According to r2SCAN meta-GGA, Ru as a dilute alloying solute in Sc3Hf5N8 in R-3m has a Ru solution energy E_sol of 2.28 eV, an E_sol(Ru) at the solubility limit of 2.28 eV and a relaxation volume of the Ru solute of -3.7 Å3.